Simulation summary

We ran DFT-r2SCAN on triclinic NbSbO₄ (space group P1̄) and found that its elastic stiffness constant C44 is 28.7 GPa, its elastic stiffness constant C55 is 46.6 GPa, its elastic stiffness constant C66 is 53.9 GPa, its elastic stiffness constant C14 is 0.7 GPa, its elastic stiffness constant C15 is 9.9 GPa and its elastic stiffness constant C16 is 24.8 GPa.
We ran DFT-r2SCAN on orthorhombic MnVNb (space group Imma) and found that its elastic stiffness constant C44 is 77.2 GPa, its elastic stiffness constant C55 is 79.9 GPa and its elastic stiffness constant C66 is 89.5 GPa.